Computed values

## BeSe2Zn (space group P-4m2), +2% uniaxial strain parallel to [001]
CHGNet 0.3.0 (machine-learned potential) results
elastic strain energy: 0.994 meV per atom
axial stress under uniaxial loading (tensile positive): 0.697 GPa

## Ga2NP (space group R3m), -1.5% isotropic strain within the (0001) plane
PBEsol results
elastic strain energy: 5.257 meV per atom
average in-plane normal stress (+ tensile, − compressive): -3.710 GPa

## Cs2HgGeSe4 (space group I-42m), -3.6% uniaxial strain along [110], other dimensions held
PET-OMAD-S (machine-learned potential) results
elastic strain energy: 3.696 meV per atom
axial stress under uniaxial loading (tensile positive): -1.077 GPa

## zinc silicon nitride (space group I-42d), ε_biax = +1% in the (001) plane, all other strains zero
PET-OMAD-S (machine-learned potential) results
elastic strain energy: 2.795 meV per atom
average in-plane normal stress (+ tensile, − compressive): 4.282 GPa

## GaInTe2 (space group I4/mcm), -1% uniaxial strain parallel to [100]
PBEsol results
elastic strain energy: 0.347 meV per atom
axial stress under uniaxial loading (tensile positive): -0.394 GPa

## RbMgH2F (space group P4/mmm), +2.25% uniaxial strain along [110]
PBEsol+D4 results
elastic strain energy: 1.718 meV per atom
axial stress under uniaxial loading (tensile positive): 1.796 GPa

## Ge3Si7 (space group R3m), +1.5% isotropic strain within the (0001) plane
PBEsol results
elastic strain energy: 5.788 meV per atom
average in-plane normal stress (+ tensile, − compressive): 2.905 GPa

## hexagonal diamond silicon, +4.5% [1-100]/[0001] shear strain
PBEsol results
elastic strain energy: 5.934 meV per atom
shear stress: 2.110 GPa

## InGa3P3Sb (space group P3m1), +1.6% biaxial strain in the (11-20) plane
LDA results
elastic strain energy: 5.254 meV per atom
average in-plane normal stress (+ tensile, − compressive): 2.318 GPa

## Pb2Sn2Se2TeS (space group Cm), +1.6% uniaxial strain along [010], other dimensions held
PET-OMAD-S (machine-learned potential) results
elastic strain energy: 1.747 meV per atom
axial stress under uniaxial loading (tensile positive): 1.229 GPa

## BiIn2SbTe6 (space group Cm), +6.75% [100]/[010] shear strain
rVV10 results
elastic strain energy: 3.236 meV per atom
shear stress: 0.448 GPa

## SnSi6C (space group P-42m), +2.4% biaxial strain in the (001) plane
HSE06 results
elastic strain energy: 11.57 meV per atom
average in-plane normal stress (+ tensile, − compressive): 4.199 GPa

## rock-salt zinc(II) oxide, -0.75% isotropic strain within the (110) plane
AM05 results
elastic strain energy: 0.979 meV per atom
average in-plane normal stress (+ tensile, − compressive): -2.179 GPa

## AlIn3NP3 (space group Cm), +5.4% [001]/[010] shear strain
r2SCAN+D3(BJ)-ATM results
elastic strain energy: 8.123 meV per atom
shear stress: 2.289 GPa

## ZnMoN2 (space group P63/mmc), -1.5% biaxial strain in the (10-10) plane
LDA results
elastic strain energy: 7.816 meV per atom
average in-plane normal stress (+ tensile, − compressive): -8.971 GPa

## Ge3Si (space group R3m), -1% biaxial strain in the (0001) plane
PBEsol results
elastic strain energy: 2.547 meV per atom
average in-plane normal stress (+ tensile, − compressive): -1.886 GPa

## Bi4O7 (space group P-1), -3% isotropic strain within the (100) plane
PBEsol results
elastic strain energy: 16.88 meV per atom
average in-plane normal stress (+ tensile, − compressive): -6.125 GPa

## CaTiF6 (space group Fm-3m), +2% uniaxial strain along [110], other dimensions held
r²SCAN results
elastic strain energy: 2.078 meV per atom
axial stress under uniaxial loading (tensile positive): 1.865 GPa

## AsCa2Mg2P3Sr2 (space group Cm), +1.5% [001]/[010] shear strain
MACE-MPA-0 (machine-learned potential) results
elastic strain energy: 0.664 meV per atom
shear stress: 0.566 GPa

## GaGeO3 (space group P-31m), -1.2% uniaxial strain along [11-20]
r²SCAN results
elastic strain energy: 1.303 meV per atom
axial stress under uniaxial loading (tensile positive): -2.774 GPa

## MgHg3S2Te2 (space group R3m), -2% biaxial strain in the (0001) plane
HSE06 results
elastic strain energy: 6.378 meV per atom
average in-plane normal stress (+ tensile, − compressive): -1.725 GPa

## barium germanate (space group R-3), ε_biax = +1% in the (11-20) plane, all other strains zero
PBEsol results
elastic strain energy: 1.947 meV per atom
average in-plane normal stress (+ tensile, − compressive): 2.171 GPa

## C2GeSi (space group P-4m2), -1.2% isotropic strain within the (001) plane
r2SCAN+D3(BJ) results
elastic strain energy: 4.432 meV per atom
average in-plane normal stress (+ tensile, − compressive): -5.396 GPa

## VCoSi (space group F-43m), +2.4% biaxial strain in the (001) plane, other dimensions held
PBEsol results
elastic strain energy: 20.95 meV per atom
average in-plane normal stress (+ tensile, − compressive): 10.41 GPa